Simulation summary

Within r²SCAN+rVV10, Se-Te-Ge glass (19 at.% Te and 9 at.% Ge, balance Se) (remark: a learned potential made the glass) is found to have a volumetric mass density of 4.572 g/cm3, a Young's modulus of 14.6 GPa, an average number of nearest neighbors per atom of 2.24, a mean bond length ⟨d⟩ of 2.460 Å and a ΔE_form of 0.0184 eV/atom.

Within r²SCAN+rVV10, silicon boron phosphorus oxide glass (Si₀.₆₆B₀.₂₄P₀.₁O₁.₉₃) (remark: a learned potential made the glass) is found to have a volumetric mass density of 2.160 g/cm3, a Young's modulus of 47.1 GPa, a ⟨CN_cation⟩ of 3.77, a mean bond length ⟨d⟩ of 1.565 Å and a ΔE_form of -2.79 eV/atom.